Calculated properties

C10H6Cl6CuN2 (space group No. 15) by r²SCAN+rVV10 -> average Bader charge of Cu 1.03 e, average Bader charge of C 0.27 e, average Bader charge of N -1.30 e, average Bader charge of H 0.14 e, average Bader charge of Cl -0.33 e
Cu4In (space group No. 74) by r²SCAN -> interband imaginary permittivity ε″ at 0.5 eV 71, interband imaginary permittivity ε″ at 0.75 eV 32, interband imaginary permittivity ε″ at 1 eV 21, interband imaginary permittivity ε″ at 1.25 eV 11, interband imaginary permittivity ε″ at 1.5 eV 6.2, interband imaginary permittivity ε″ at 2 eV 6.6